We ran r2SCAN+rVV10 on Ge4SSe2Te [Cm] (remark: doubtful: it includes the strain energy of another functional's geometry) and found that its formation enthalpy is -0.1 eV/atom.